Computed values

1. bare TiN(100), reaction Ru(EtCp)(dmpd) → Ru(dmpd)* + EtCp* (Ru(EtCp)(dmpd) = (2,4-dimethylpentadienyl)(ethylcyclopentadienyl)ruthenium) at a full inhibitor layer of butylphosphonic acid (bound by BuPO3H2 → PC4H10O3* + ½ H2; 5.6 per nm²), 1.78 nm² cell: rev-vdW-DF2//r²SCAN+rVV10 (remark: not checked against measurements; a surface atom is drawn up, over an unknown barrier; from a constrained structure, not a true saddle; its electronic state is in doubt) ΔETS (vs. separated reactants) 11.04 eV, activation energy from the adsorbed state 11.45 eV, shift of the transition-state energy by the inhibitor, inhibited less uninhibited surface, each at its best site 10.42 eV
2. amorphous In-Ga-Zn oxide (In:Ga:Zn = 10:1:1), O atom (bonded to 2 In and 1 Ga; 3.85 Å from the defect) at interstitial H (charge -1; as a hydroxyl; nearest metals In at 2.4 Å, In at 2.5 Å, In at 2.6 Å, In at 2.9 Å and In at 3.1 Å): DFT (r2SCAN) (remark: not checked against measurements; a learned potential made the glass; it may ionize in a larger cell; metals trap two of the electrons, and in HSE06 such forms are almost never as stable as charge +1; without the cell's charged background, about 0.2 eV higher per unit of positive charge; with the core hole its sign may differ) O 1s binding energy shift without final-state effects, relative to the O average in the defect-free film 0.32 eV, initial-state O 1s core-level shift (CLS) from the same atom's binding energy in the pristine structure -0.18 eV
3. beta-Si3N4 (P63/m), Mg on Si's site next to O on N's site, in its lowest form at each charge: DFT (r2SCAN) (remark: not checked against measurements) relaxation volume in charge state 0 7.8 Å^3
4. gaseous HfCl4(NMe3)⁻, doublet, anion of: tetrachloro(trimethylamine)hafnium: ωB97X-D3(BJ) maximum Cl-Hf-N angle 160 deg
5. hydroxylated monoclinic HfO2(-111), with 2.3 terminal OH and 2.3 bridging OH per nm², then modified (OH replaced by Cl: 0.8 per nm²), recoil ejection of Cl from the surface, kick along the outward normal to the Cl atom, which has 3 Cl-Hf bonds to the surface and is outermost, 1.31 nm² cell at 0 K: DFT (r2SCAN) mean length of its Cl-Hf bonds to the surface (before the kick) 3.09 Å, Bader effective charge of the struck chlorine atom before momentum transfer -0.74 e, pre-recoil average Bader net charge of the hafnium atoms bonded to it 2.63 e
6. Ga dangling bond (backed by three As) with added H near the interface of HfO2 on GaAs(110), 0.9 Å into the GaAs from interface 2, the lower (110) face of GaAs against HfO2: DFT (r2SCAN) (remark: one site in one model; this method missed its lab check) d(Ga-H), q = 0 1.564 Å, harmonic ν(Ga-H) at charge state 0 1878 cm⁻¹, anharmonic ν̃(Ga–H) stretch, charge state 0 1810 cm⁻¹, harmonic Ga–D stretching frequency, charge state 0 1338 cm⁻¹, anharmonic ν(Ga-D), q = 0 1303 cm⁻¹
7. free-standing ZrO2 slab (parent phase: monoclinic P21/c, orientation: (110), cation layers: 8), with 3 × (O replaced by NH) on each face per 39 Å² cell: r²SCAN+rVV10 (remark: not checked against measurements) CN_eff (cation layer 1 from the surface, two-face average) 5.2, CN_eff (cation layer 2 from the surface, two-face average) 6.6, CN_eff (cation layer 3 from the surface, two-face average) 6.8, CN_eff (cation layer 4 from the surface, two-face average) 6.7
8. ZnO (P63mc) with Sb on 2.08% of the Zn sites (8.8×10²⁰ cm⁻³), periodic array of neutral dopants, at the undoped r2SCAN lattice, site symmetry 3m, no spin-orbit coupling: LAK on r²SCAN geometries (remark: not checked against measurements; another form is close in energy, and other methods may prefer it; one dopant per cell can't show mixed charge states) number of free electrons per dopant atom 1
9. [TiO(C2H2O3)(OH)2]²⁻ dissolved in water, trigonal bipyramidal, singlet, ligand bound by 1 alcohol O and 1 carboxyl O; ligand, in any protonation state: glycolate: B3LYP-D4/C-PCM with 12 explicit outer waters mean bond length from Ti to the ligand's alcohol O 1.978 Å, average bond distance between Ti and the carboxyl O of the ligand 2.161 Å, mean distance from titanium to its oxo oxygen atoms 1.694 Å, mean Ti–O(hydroxo) distance 1.920 Å, number of H-bonds donated to outer-shell waters 1, hydrogen-bond number NHB (donor: outer waters, acceptor: solute) 10
10. gaseous Co(CO)(NO)(CNMe), name: carbonyl(methyl isocyanide)(nitrosyl)cobalt: r²SCAN-D4//ωB97X-D3(BJ) (remark: not checked against measurements; the double hybrid and the other functionals disagree; an electronic state is unsure) vertical electron detachment energy of the anion 2.05 eV
11. BCl3 adsorbed on the clean Cu(111) surface, coverage 1.14 per nm², intact: r²SCAN+rVV10 net Bader charge of the adsorbate -0.60 e, adsorption-induced work function change -0.03 eV
12. symmetric tilt grain boundary (111)[1-10] of C11b-type MoSi2: DFT (r2SCAN) minimum Mo-Mo distance 3.14 Å, minimum Mo–Si separation 2.42 Å, minimum Si-Si distance 2.37 Å
13. amorphous SiO2 with 4.1 OH/nm², reaction O-H* + O-GaMe2* → (O)2GaMe* + CH4 (later ligand exchange; following O-H* + GaMe3 → O-GaMe2* + CH4; the grafted Ga is bonded to one O and one OH of the surface), 1.45 nm² cell: r²SCAN+rVV10 (remark: one patch of a glass that a learned potential made) qB(reacting O, TS) -1.49 e, qB(reacting H, TS) 0.49 e, qB(reacting Ga, TS) 1.65 e, qB(reacting C, TS) -0.52 e
14. a-InGaZnO4 (low density, 5.24 g/cc), Ga atom (neighbours O at 1.82, 1.85 and 1.93 Å; H at 1.55 Å; nearest metal In at 3.00 Å; 1.55 Å from the defect) at an O vacancy holding two H (charge 0; as two H on metals; the missing O was bonded to 2 Ga and 1 Zn; nearest metals Ga at 1.9 Å, Zn at 2.1 Å, Ga at 2.2 Å, In at 3.4 Å and Ga at 3.7 Å): LAK ΔSCF on r²SCAN geometries (remark: not checked against measurements; a learned potential made the glass) gallium 2p core-level binding energy minus its mean value in the film without defects 0.28 eV
15. amorphous Al2O3 with 7.2 OH/nm², reaction O-H* + MoCl5 → O-MoCl4* + HCl at a full inhibitor layer of butyl(dimethylamino)dimethylsilane (bound by SiMe2(nBu)(NMe2) + H* → SiC6H15* + C2H7N; 2.7 per nm²), less one molecule per cell,, 1.11 nm² cell: optB88-vdW//r²SCAN+rVV10 (remark: not checked against measurements; one patch of a glass that a learned potential made; the reference layer relaxed to a lower form; the separated products may be too high; the slab has a lower form) reaction energy between isolated reactants and isolated products -0.67 eV
16. inward hydrogen diffusion at IrSi(011) (Si-terminated), axes b < a < c, the most weakly bound atom of an adsorbed layer of 10.2 H atoms/nm² (8 per cell), with the others left on the surface, from its most stable site up to 2.15 Å deep to that 2.15 to 4.3 Å deep, no tunneling: rev-vdW-DF2 + harmonic transition-state theory (remark: not checked against measurements; a whole plane shifted sideways, so it may depend on the slab's size) log10 k (k in s⁻¹) at 200 °C 7.6, log10 k (k in s⁻¹) at 300 °C 8.5, log10 k (k in s⁻¹) at 400 °C 9.2
17. (0001)-oriented wurtzite-phase ZnO, surface-hydroxylated to 5.6 bridging OH groups/nm², F atom (bonded to Zn of the surface; accepting 2 H bonds from O) of reacted HF (split into F (on Zn) and H (on O)), coverage 0.92 per nm²: HSE06 ΔSCF on r²SCAN+rVV10 geometries (remark: its lab check passed, but had no case like this; the slab has an unscreened polarization field; the slab's own field lowers the top's lines by roughly 0.2 eV against the substrate's; other products may be lower) F 1s core-level binding energy (CLBE, from the surface's pre-adsorption vacuum level, aligned to one measured peak) 686.73 eV
18. lithium adatom on a free-standing trigonal-prismatic (2H) MoS2 monolayer: dielectric-dependent range-separated hybrid r²SCAN most stable charge state for EF at midgap 1 e, q_max (stable charge states) 1 e, lowest stable charge state 0.00 e
19. amorphous In2O3, In atom (bonded to 6 O; 2.66 Å from the defect) (the higher in coupling of 2 such) at an O vacancy holding two H (charge +2; as one H on metal and a hydroxyl; the missing O was bonded to 4 In; nearest metals In at 2.0 Å, In at 2.3 Å, In at 2.4 Å, In at 3.0 Å and In at 3.7 Å): DFT (r2SCAN) (remark: such values missed their lab check, which had only other elements; a learned potential made the glass) ¹¹⁵In quadrupolar coupling constant C_Q 219 MHz, asymmetry parameter η of the electric field gradient tensor 0.32
20. the reaction NH3* → NH2* + H* on Ru(10-15): optB88-vdW//rev-vdW-DF2 (remark: not checked against measurements) energy of reaction with all species adsorbed separately -0.56 eV
21. Cl_Mo defect 0.6 Å beneath the Si-terminated (110) surface of Mo3Si, Cl relaxes off the site: RPBE on rescaled rev-vdW-DF2 geometries (remark: the same calculation in rev-vdW-DF2 missed its lab check on pure metals; metastable, as the impurity lies lower away from the site) energy to replace one molybdenum atom with chlorine, referred to gaseous HCl less half a molecule of H2 and to solid molybdenum 1.79 eV, segregation energy relative to the equivalent site 4.1 Å below the surface (negative if this site is favored) -3.04 eV
22. substitutional Sb on the N site (Sb_N) in freestanding monolayer h-BN: dielectric-dependent range-separated hybrid r²SCAN (remark: the conduction band edge is a weakly bound state; such values missed their lab check) donor level (0/1+) below Ec 6.53 eV, acceptor level (1-/0) below Ec 0.94 eV
23. loss of one I atom from adsorbed SiI4 to the surface, forming SiI3* and I*, on Si-terminated NbSi2(10-12): harmonic transition-state theory on r²SCAN+rVV10//rev-vdW-DF2 (remark: the same calculation in rev-vdW-DF2 missed its lab check on barriers; it probably has a faster way to split) log₁₀ of the forward rate constant kf (s⁻¹) at 200 °C 9.4, log₁₀ of the forward rate constant kf (s⁻¹) at 300 °C 10.0, log₁₀ of the forward rate constant kf (s⁻¹) at 400 °C 10.4, common logarithm of the rate constant of the back reaction in s⁻¹ per site, at 300 °C and unit coverages -5.3, log10 of the reaction probability per incident gas molecule at 300 °C -0.2
24. amorphous phase of HfSiO4, one H2O molecule, at one cell's bottleneck, in a ring of 2 Hf, 5 Si and 7 O atoms, centred 1.82 Å from the nearest atom of the undisturbed glass, closest contact H to O 1.77 Å, at the transition state: r²SCAN+rVV10 (remark: a learned potential made the glass; for the intact gas, which may also react with the glass) ω_harm of the guest (highest mode, fixed host) 3790 cm⁻¹, 2nd highest harmonic vibrational wavenumber of the guest in the rigid glass 3570 cm⁻¹, 3rd highest harmonic frequency of the guest (host atoms fixed) 1620 cm⁻¹, 4th highest harmonic frequency of the guest (host atoms fixed) 590 cm⁻¹, 5th highest harmonic frequency of the guest (host atoms fixed) 480 cm⁻¹, 6th highest harmonic frequency of the guest (host atoms fixed) 430 cm⁻¹